DFT results

| Crystal | Case | Method | Remark | Result |
|---|---|---|---|---|
| Si(111) with a full monolayer of H, one bound to each top Si atom | surface Si atom (bonded to 3 Si, and to C of the adsorbate; 0.1 Å above the adsorbate-free surface's top heavy atom) beside reacted C2H4 (turned into C2H5 (with H from the slab, on Si)), coverage 0.87 per nm² | PBEsol ΔSCF on r²SCAN+rVV10 geometries | other products may be lower | core-level Si 2p3/2 binding energy (from the vacuum level of the adsorbate-free surface, calibrated to one measured line) 104.22 eV; core-level Si 2p3/2 binding-energy shift (relative to the substrate's own line) 0.09 eV |
| dehydrated amorphous SiO2 surface exposing strained silicon atoms and bearing 1.4 free OH groups per square nanometer | surface Si atom (bonded to 5 O; 2.0 Å below the adsorbate-free surface's top heavy atom) beside intact adsorbed BF3, coverage 0.69 per nm² | PBEsol ΔSCF on r²SCAN+rVV10 geometries | its lab check passed, but had no case like this; one small patch, and a learned potential made the glass; the surface is metastable, as it has a lower form; at best metastable, as a reacted form is lower | core-level Si 2p3/2 binding energy (from the vacuum level of the adsorbate-free surface, calibrated to one measured line) 109.47 eV; core-level Si 2p3/2 binding-energy shift (relative to the substrate's own line) 0.90 eV |
| bare, unpassivated NiSi(010) (space group No. 62, Pnma setting, b shortest) | surface Si atom (bonded to 4 Ni and Si, and to O of the adsorbate; 0.1 Å above the adsorbate-free surface's top heavy atom; one of 2 alike) beside intact adsorbed O3, coverage 0.89 per nm² | PBEsol ΔSCF on r²SCAN+rVV10 geometries | its lab check passed, but had no case like this; the thin slab distorts; the surface is metastable, as it has a lower form; at best metastable, as a reacted form is lower | core-level Si 2p3/2 binding energy (from the Fermi level, calibrated to one measured line) 99.84 eV; core-level Si 2p3/2 binding-energy shift (relative to the substrate's own line) 0.08 eV |